Simulation summary

Q: What does PBEsol give for Ga₂Al₆N₄SbAs₃ (Cm, No. 8) (remark: doubtful: the cell and its end members may not have kept one structure)?
A: The alloy formation enthalpy from the Cmm2 parent compounds GaAl₃N₂Sb₂ and GaAl₃N₂As₂ is 28.82 meV per atom.

Task: estimate the PBEsol result for GaAl3N2SbAs (Cm) (remark: doubtful: the cell and its end members may not have kept one structure).
Answer: alloy formation enthalpy from the Cmm2 parent compounds GaAl₃N₂Sb₂ and GaAl₃N₂As₂ 25.71 meV per atom